Simulation summary

- low-density a-InGaZnO<sub>4</sub> model with ρ = 4.75 g·cm⁻³, metal with the most spin at interstitial H (charge 0; with a neutral H atom or a hole on O): r²SCAN (remark: a learned potential made the glass; the isotropic part lacks core polarization; such forms are almost never the stable ones; some sites aren't minima in HSE06; most sites ionize in HSE06) isotropic ⁶⁷Zn hyperfine coupling (mean over 7 sites where that is Zn) -48.0 MHz, isotropic ⁶⁷Zn hyperfine coupling (lowest of 7 sites where that is Zn) -78.0 MHz, isotropic ⁶⁷Zn hyperfine coupling (highest of 7 sites where that is Zn) 17.0 MHz, scatter (1σ) of the isotropic ⁶⁷Zn hyperfine coupling (over 7 sites where that is Zn) 35 MHz
- amorphous In-Ga-Zn oxide (In:Ga:Zn = 1:3:6), Zn atom (neighbours O at 1.88, 1.97 and 1.99 Å; nearest metal Zn at 2.84 Å; 2.11 Å from the defect) at an O vacancy (charge +1; the missing O was bonded to 4 Zn; nearest metals Zn at 1.8 Å, Zn at 2.1 Å, Zn at 2.7 Å, Zn at 2.8 Å and Ga at 3.5 Å): LAK on r²SCAN geometries (remark: not checked against measurements; a learned potential made the glass; the isotropic part lacks core polarization; this form is never the stable one in HSE06) isotropic ⁶⁷Zn hyperfine coupling 205 MHz, principal ⁶⁷Zn hyperfine value (smallest in size) 193 MHz, principal ⁶⁷Zn hyperfine value (middle in size) 196 MHz, principal ⁶⁷Zn hyperfine value (largest in size) 225 MHz